formula, case, theory, remark, quadrupole coupling C_Q of ¹⁷O [MHz]
amorphous phase of InGaZnO₄ (3 K/ps quench), "O atom (bonded to 2 In and 1 Zn; 3.45 Å from the defect) at an O vacancy (charge +2; the missing O was bonded to 1 In, 1 Ga and 2 Zn; nearest metals Zn at 2.1 Å, Zn at 2.3 Å, In at 2.5 Å, Zn at 3.0 Å and Ga at 3.1 Å)", HSE06 on r2SCAN geometries, such values missed their lab check; a learned potential made the glass; includes a lasting rearrangement of the glass, 5.21